Crystal, Space group, Functional, Remark, net spin moment [Bohr magnetons per atom]
hexagonal SmNiAs, P63/mmc, DFT-PBE, 4f moments left out, 0.00
orthorhombic NaRh2H7, Cmmm, DFT-r2SCAN, -, 0.00
Sr2Pd, P-62m, DFT-r2SCAN, -, 0.00
cubic rubidium magnesium fluoride, -, DFT-HSE06, -, 0.00
cubic PbFeU6O16, Fm-3m, r2SCAN+U+rVV10, the magnetic order is undecided, 0.17
cubic KNpO3, Pm-3m, DFT-PBE, -, 0.40
tetragonal Mn2BeSi3, P4mm, DFT-r2SCAN, -, 0.00
tetragonal lithium zinc germanate, I-42m, DFT-HSE06, -, 0.00
RuVO2F6, Pc, r2SCAN+U, -, 0.00
monoclinic Rb2CuSb, C2/m, HSEsol, -, 0.00
cubic manganese selenide, P-43m, r2SCAN+rVV10, -, 1.25
cubic RaAs2O6, Fd-3m, DFT-r2SCAN, -, 0.00